Computed values

Calculations on steedeite (BH₂Mn₂NaO₁₁Si₃) with r²SCAN+U shifted to the HSE06 gap yield an onset of direct absorption at 1 per μm of 5.72 eV, a calculated onset above band gap of 1.18 eV, an onset of direct absorption at 10 per μm of 7.61 eV, a direct absorption at 589 nm of 0.00 per μm and an efficiency of an ideal solar cell 0.5 μm thick by direct absorption of 0.0 %. With r²SCAN+U shifted to the HSE06 gap, we obtain for TlUCl₅ (thallium uranium chloride) (C2/c, monoclinic) a refractive index at long wavelengths of 1.77, an electronic permittivity of 3.14, a refractive index at 589 nm of 1.81, a birefringence at long wavelengths of 0.073, a birefringence at 589 nm of 0.082 and a Abbe number of 29. With r²SCAN+rVV10, we obtain for monoclinic potassium hexachlorostannate(IV) an electrons per atom (filled shells, K 3p) of 6.0, a band centre from the valence band top (filled shells, K 3p) of -11.14 eV, an electrons per atom (filled shells, Sn 5s) of 1.0, a band centre from the valence band top (filled shells, Sn 5s) of -7.49 eV, an electrons per atom (filled shells, Sn 5p) of 1.8 and an electrons per atom (filled shells, Cl 3p) of 5.5. With DFT-r2SCAN, we obtain for Ta₂MnPd₉ intermetallic (P4/mmm, tetragonal) a states at Fermi level with spin-orbit coupling of 0.23 per eV per atom. With DFT-r2SCAN, we obtain for BeO₄PbSi (Cm, monoclinic) an electron density of states mass of 2.0 m_e, an effective density of conduction states at 300 K of 7.2e+19 per cm³, a distance to the next conduction band of 1.99 eV, a hole mass of 1.6 m_e, a hole density of states mass of 7.2 m_e and an effective density of valence states at 300 K of 4.8e+20 per cm³. Calculations on Y₂MnC₄ (yttrium manganese carbide) (P-1, triclinic) with DFT-r2SCAN yield a plasma frequency of 2.03 eV, a rms Fermi velocity of 2.86 ×10⁵ m/s, a resistivity times mean free path of 36.1 ×10⁻¹⁶ Ω m², a lowest plasma frequency of 1.65 eV, a highest plasma frequency of 2.45 eV and a resistivity times mean free path along best axis of 27.0 ×10⁻¹⁶ Ω m². With DFT-r2SCAN, we obtain for CaIrPt intermetallic (Imma, orthorhombic) a site moments (Ir) of 0.12 μB. With r²SCAN+U+rVV10, we obtain for BiCrO4 (P21/c) a site moments (Cr) of 0.79 μB. With r²SCAN shifted to the HSE06 gap, we obtain for IO₄P (C2/c, monoclinic) a refractive index at long wavelengths of 1.95, an electronic permittivity of 3.82, a refractive index at 589 nm of 2.01, a birefringence at long wavelengths of 0.431, a birefringence at 589 nm of 0.478 and a Abbe number of 25. Calculations on CrVMo2O6 (R3) with r²SCAN+U yield a largest spin moment within a sphere of 2.43 μB. With DFT-r2SCAN, we obtain for CGa₄N₃Ti₈ (P-3m1, trigonal) an absorption of a small sphere in water (400 to 700 nm) of 14 μm²/μm³ and an absorption of a small sphere in water (700 to 1350 nm) of 5.2 μm²/μm³. Calculations on LiTlThCl6 (P-31c) with r²SCAN shifted to the HSE06 gap+SOC yield a refractive index at long wavelengths of 1.76, an electronic permittivity of 3.09, a refractive index at 589 nm of 1.79, a birefringence at long wavelengths of 0.002, a birefringence at 589 nm of 0.001 and a Abbe number of 35. With DFT-r2SCAN, we obtain for half-Heusler titanium cobalt antimonide (F-43m, cubic) a mean Bader basin volume (Ti) of 10.8 Å³, a mean Bader basin volume (Co) of 15.4 Å³ and a mean Bader basin volume (Sb) of 23.9 Å³. Calculations on LaAu2As2 (I4/mmm) with DFT-r2SCAN yield a states at Fermi level with spin-orbit coupling of 0.41 per eV per atom. Calculations on aluminium vanadate (I-4, tetragonal) with DFT-r2SCAN yield a volume of 20.4 Å³ per atom. With DFT-r2SCAN, we obtain for HfFeSn (P-62m) a nearest neighbours (Fe–Sn) of 2.64 Å and a nearest neighbours (Hf–Fe) of 2.84 Å. With DFT-r2SCAN, we obtain for AgCuO₂ (silver copper oxide) (C2/m, monoclinic) a reflectance (450 nm) of 33 %, a reflectance (550 nm) of 29 %, a reflectance (633 nm) of 36 % and a reflectance (650 nm) of 38 %. Calculations on VPd₉Sn₂ intermetallic (P4/mmm, tetragonal) with DFT-r2SCAN yield a calculated band gap of 0.00 eV. Calculations on Sn₂Sb (tin antimonide) (I4/mmm, tetragonal) with r²SCAN+rVV10 yield a states at the Fermi level per eV per atom of its element (Sn 5s) of 0.059, a states at the Fermi level per eV per atom of its element (Sn 5p) of 0.38, a states at the Fermi level per eV per atom of its element (Sb 5s) of 0.033 and a states at the Fermi level per eV per atom of its element (Sb 5p) of 0.43. With DFT-r2SCAN, we obtain for La₂IrSn₂ intermetallic (C2/m, monoclinic) a mean Bader basin volume (La) of 24.4 Å³, a mean Bader basin volume (Ir) of 28.8 Å³ and a mean Bader basin volume (Sn) of 32.2 Å³. Calculations on Nb5VW4 (P4/mmm) with DFT-r2SCAN yield a states at the Fermi level of 0.79 per eV per atom. With DFT-r2SCAN, we obtain for V₂RuGa intermetallic (Immm, orthorhombic) a shear modulus of 87.0 GPa, a Young's modulus of 224 GPa, a Poisson ratio of 0.28, a density of 8.39 g/cm³, a hydrostatic bulk modulus of 170 GPa and a universal anisotropy index of 0.54. Calculations on AgPdSe4 (P2/c) with DFT-r2SCAN yield a mean interband ε2 from 800 to 2500 nm of 9.3. With r²SCAN+U, we obtain for FeGe₂MgO₆ (C2/c, monoclinic) a largest spin moment within a sphere of 3.46 μB.